DFT results

r2SCAN+rVV10 gives SO3 (P21/c) a formation energy from the elements of -1.16 eV/atom. As measured, SO3 (P21/c) has a formation enthalpy of -454.51 kJ/mol (beta).
PBE gives NiH (Pm$\bar{3}$m) a formation energy from the elements of 0.04 eV/atom. In the lab, NiH (Fm-3m) shows a formation enthalpy of -4.4 kJ/mol.
r2SCAN gives NaY2NbO6 (P21/c) a formation energy from the elements of -3.29 eV/atom.
r2SCAN+rVV10 gives KOH·5H$_2$O (Cmm2) a formation energy from the elements of -1.14 eV/atom.